Task: estimate the harmonic transition-state theory on RPBE//rev-vdW-DF2 result for the reaction PtCl2(CO)2* → PtCl(CO)2* + Cl* on Si-terminated PtSi(011) (axes b < a < c) precovered with 17.7 Pt per nm² (1.58 nm² cell) (remark: the surface itself rearranges; may be too fast, as any rise to the separated fragments isn't counted).
Answer: log10 of the reaction probability per collision from the gas (300 °C) 0.0

Task: estimate the harmonic transition-state theory on RPBE//rev-vdW-DF2 result for the SiCl3–H bond-breaking step SiHCl3* → SiCl3* + H* on Si-terminated NiSi2(111) with 7.8 CO nm⁻² preadsorbed (surface cell area 1.15 nm²) (remark: the layer has a lower arrangement that the search missed; counts from the reactant's rearranged layer; the top may be too high, as its layer is in a higher form than the reactant's; the layer is metastable; only an estimate, as no saddle converged; may be too fast, as any rise to the separated fragments isn't counted).
Answer: log10 of the reaction probability per collision from the gas (300 °C, if the layer doesn't block it) -15.1

Task: estimate the harmonic transition-state theory on RPBE//rev-vdW-DF2 result for the reaction WF6* → WF5* + F* on Si-terminated tetragonal WSi2(112) precovered with 3.2 N(CH3)2 per nm² (1.24 nm² cell) (remark: any barrier to entering the layer is left out; may be too fast, as any rise to the separated fragments isn't counted).
Answer: log10 of the reaction probability per collision from the gas (300 °C, if the layer doesn't block it) -9.7

Task: estimate the harmonic transition-state theory on r2SCAN+rVV10//rev-vdW-DF2 result for the reaction CH3CH(CH3)OH* → CH3CH(CH3)O* + H* on Ir(111) precovered with 1.9 hfac per nm² (1.61 nm² cell, hfac: hexafluoroacetylacetonate) (remark: the same calculation in rev-vdW-DF2 missed its lab check on clean surfaces' barriers; any barrier to entering the layer is left out; may be too fast, as any rise to the separated fragments isn't counted).
Answer: log10 of the reaction probability per collision from the gas (300 °C, if the layer doesn't block it) -0.6

Task: estimate the harmonic transition-state theory on RPBE//rev-vdW-DF2 result for the reaction Rh(acac)3* → Rh(acac)2* + acac* on Rh(111) precovered with 0.6 acac per nm² (1.57 nm² cell, acac: acetylacetonate) (remark: any barrier to entering the layer is left out; an earlier saddle may be higher; may be too fast, as any rise to the separated fragments isn't counted).
Answer: log10 of the reaction probability per collision from the gas (300 °C, if the layer doesn't block it) -39.1

Task: estimate the harmonic transition-state theory on r2SCAN+rVV10//rev-vdW-DF2 result for the reaction Ru(cod)(CO)3* → Ru(cyclo[CCH2CH2CHCHCH2CH2CH])(CO)3* + H* on Ru(0001) precovered with 10.1 H per nm² (1.59 nm² cell, cod: 1,5-cyclooctadiene) (remark: the same calculation in rev-vdW-DF2 missed its lab check on clean surfaces' barriers; the barrier may be far too high, as the path may not begin at the reactant's lowest pose; the search may have missed a lower arrangement of the layer; only an estimate, as no saddle converged; may be too fast, as any rise to the separated fragments isn't counted).
Answer: log10 of the reaction probability per collision from the gas (300 °C, if the layer doesn't block it) 0.0

Q: What does harmonic transition-state theory on RPBE//rev-vdW-DF2 give for the step Mo((CH3)3CN)2(N(CH3)2)2* ⟶ Mo((CH3)3CN)(N(CH3)2)2* + (CH3)3CN* over Mo(110) bearing 9.1 × 10¹⁴ CO cm⁻² (surface cell area 1.75 nm²) (remark: the barrier may be far too high, as the path may not begin at the reactant's lowest pose; the layer rearranges into a higher form than its reference, and a lower one may exist; only an estimate, as no saddle converged; may be too fast, as any rise to the separated fragments isn't counted)?
A: The log10 of the reaction probability per collision from the gas (300 °C, if the layer doesn't block it) is -85.6.

Task: estimate the harmonic transition-state theory on optB88-vdW//rev-vdW-DF2 result for the reaction Ni(EtCp)2* → Ni(cyclo[C(CHCH3)CHCHCHCH])(EtCp)* + H* on Ni/Si-terminated NiSi(111) precovered with 5.2 Cl per nm² (surface cell area 1.54 nm²) (remark: the same calculation in rev-vdW-DF2 missed its lab check on clean surfaces' barriers; the layer rearranges into a higher form than its reference, and a lower one may exist; the search may have missed a lower arrangement of the layer; any barrier to entering the layer is left out; may be too fast, as any rise to the separated fragments isn't counted).
Answer: log10 of the reaction probability per collision from the gas (300 °C, if the layer doesn't block it) -0.4

Q: What does harmonic transition-state theory on RPBE//rev-vdW-DF2 give for the reaction H2* → 2 H* on Si-terminated TaSi2(10-12) precovered with 15.7 H per nm² (surface cell area 1.53 nm²) (remark: the layer has a lower arrangement that the search missed; the surface itself rearranges; counts from the reactant's rearranged layer; the search may have missed a lower arrangement of the layer; DFT didn't follow the whole path)?
A: The log10 of the reaction probability per collision from the gas (300 °C, if the layer doesn't block it) is -12.8.

Task: estimate the harmonic transition-state theory on RPBE//rev-vdW-DF2 result for the reaction Co(iPr-amd)2* → Co(CH3CH(CH3)NC(CH3)NC(CH3)CH3)(iPr-amd)* + H* on Co/Si-terminated CoSi(100) precovered with 5.1 Cl per nm² (1.56 nm² cell, iPr-amd: N,N'-diisopropylacetamidinate) (remark: any barrier to entering the layer is left out; may be too fast, as any rise to the separated fragments isn't counted; may be bound too weakly, as this method favours another spin).
Answer: log10 of the reaction probability per collision from the gas (300 °C, if the layer doesn't block it) -28.2

Q: What does harmonic transition-state theory on rev-vdW-DF2 give for SiH3CH3(ads) → SiH2CH3(ads) + H(ads) on MoSi2(112) (tetragonal, Si termination, I precoverage 5.6 nm⁻²) (surface cell area 1.24 nm²) (remark: this method missed its lab check on clean surfaces' barriers; the barrier may be far too high, as the path may not begin at the reactant's lowest pose; the surface itself rearranges; the layer rearranges into a higher form than its reference, and a lower one may exist; the search may have missed a lower arrangement of the layer)?
A: The log10 of the reaction probability per collision from the gas (300 °C, if the layer doesn't block it) is -9.7.

Q: What does harmonic transition-state theory on rev-vdW-DF2 give for the reaction Al(N(CH3)2)3* → Al(N(CH3)2)2* + N(CH3)2* on Al/Ni-terminated NiAl(110) precovered with 2.4 Me-amd per nm² (1.64 nm² cell, Me-amd: N,N'-dimethylacetamidinate) (remark: this method missed its lab check on clean surfaces' barriers; the saddle has no imaginary mode on a rigid slab; any barrier to entering the layer is left out; may be too fast, as any rise to the separated fragments isn't counted)?
A: The log10 of the reaction probability per collision from the gas (300 °C, if the layer doesn't block it) is -4.6.

Q: What does harmonic transition-state theory on optB88-vdW//rev-vdW-DF2 give for the reaction SiH3N(CH3)2* → SiH2N(CH3)2* + H* on Si-terminated MnP-type RhSi(011) (axes b < a < c) precovered with 3.8 PF3 per nm² (surface cell area 1.58 nm²) (remark: the same calculation in rev-vdW-DF2 missed its lab check on clean surfaces' barriers; the layer rearranges into a higher form than its reference, and a lower one may exist; may be too fast, as any rise to the separated fragments isn't counted)?
A: The log10 of the reaction probability per collision from the gas (300 °C, if the layer doesn't block it) is 0.0.

Q: What does harmonic transition-state theory on rev-vdW-DF2 give for the reaction Sc(acac)3* → Sc(CH3C(O)CHC(CH2)O)(acac)2* + H* on Al/Sc-terminated Al3Sc(111) precovered with 10.3 Sc per nm² (2.03 nm² cell, acac: acetylacetonate) (remark: this method missed its lab check on clean surfaces' barriers; the surface itself rearranges; may be too fast, as any rise to the separated fragments isn't counted)?
A: The log10 of the reaction probability per collision from the gas (300 °C) is 0.0.

Task: estimate the harmonic transition-state theory on RPBE//rev-vdW-DF2 result for the reaction Cu(P(CH3)3)(Cp)* → Cu(cyclo[CCHCHCHCH])(P(CH3)3)* + H* on Al-terminated θ-CuAl2(001) precovered with 3.3 (Cp) per nm² (1.83 nm² cell) (remark: the surface itself rearranges; the layer rearranges into a higher form than its reference, and a lower one may exist; the search may have missed a lower arrangement of the layer; any barrier to entering the layer is left out; may be too fast, as any rise to the separated fragments isn't counted).
Answer: log10 of the reaction probability per collision from the gas (300 °C, if the layer doesn't block it) -29.8

Q: What does harmonic transition-state theory on r2SCAN+rVV10//rev-vdW-DF2 give for the reaction SiCl2* → SiCl* + Cl* on Si-terminated Mo3Si(110) precovered with 14.8 Si per nm² (1.35 nm² cell) (remark: the same calculation in rev-vdW-DF2 missed its lab check on clean surfaces' barriers; the layer has a lower arrangement that the search missed)?
A: The log10 of the reaction probability per collision from the gas (300 °C) is 0.0.

Task: estimate the harmonic transition-state theory on rev-vdW-DF2 result for TaBr5* → TaBr4* + Br* on H-precovered, Al-terminated Al3Ta(110) (17.2 H/nm²) (surface cell area 1.4 nm²) (remark: this method missed its lab check on clean surfaces' barriers; the saddle has no imaginary mode on a rigid slab; the surface itself rearranges; the layer rearranges into a higher form than its reference, and a lower one may exist; the search may have missed a lower arrangement of the layer; may include a further rebuilding of the surface; any barrier to entering the layer is left out; the saddle is mainly another motion than the bond's breaking; may be too fast, as any rise to the separated fragments isn't counted).
Answer: log10 of the reaction probability per collision from the gas (300 °C, if the layer doesn't block it) 0.0

Task: estimate the harmonic transition-state theory on optB88-vdW//rev-vdW-DF2 result for Al(CH3)2Cl_ad → Al(CH3)Cl_ad + CH3_ad on Br-precovered Al3Ti(110) (Al-term., 8.6 Br_ad/nm²) (surface cell area 1.4 nm²) (remark: the same calculation in rev-vdW-DF2 missed its lab check on clean surfaces' barriers; the layer has a lower arrangement that the search missed; counts from the reactant's rearranged layer; the top may be too high, as its layer is in a higher form than the reactant's; may include a further rebuilding of the surface; a lower path, on which other bonds change too, may exist; only an estimate, as no saddle converged; may be too fast, as any rise to the separated fragments isn't counted).
Answer: log10 of the reaction probability per collision from the gas (300 °C, if the layer doesn't block it) -44.2

Q: What does harmonic transition-state theory on rev-vdW-DF2 give for the elementary step Si3H8* ⟶ SiH3SiH2* + SiH3* on NbSi2(10-12) (Si termination) precovered with 7.8 CH3/nm² (surface cell area 1.53 nm²) (remark: this method missed its lab check on clean surfaces' barriers; the saddle has no imaginary mode on a rigid slab; the surface itself rearranges; the layer rearranges into a higher form than its reference, and a lower one may exist; may include a further rebuilding of the surface; further bonds break past the saddle)?
A: The log10 of the reaction probability per collision from the gas (300 °C, if the layer doesn't block it) is -12.6.